With HISS, we obtain for a Hf2TiIrO8(1 0 0) slab in #35 (10.0-Å-thick slab) a density of states within about 0.2 eV of the Fermi level of 0.087 states/eV per atom, a spin polarisation near the Fermi level of -100 % and a largest spin moment on one atom of 1.027 μB. With HSE06 hybrid DFT, we obtain for the (100) surface of ThRuSi3 in I4mm (4.2 Å film) a density of states within about 0.2 eV of the Fermi level of 0.442 states/eV per atom. Calculations on a Ti4NO(1 0 0) slab in #109 (10.4-Å-thick slab) with HISS yield a density of states within about 0.2 eV of the Fermi level of 0.490 states/eV per atom. With DFT (PBEsol), we obtain for SrLa2Sn2 in #127 a density of states within about 0.2 eV of the Fermi level of 0.782 states/eV per atom.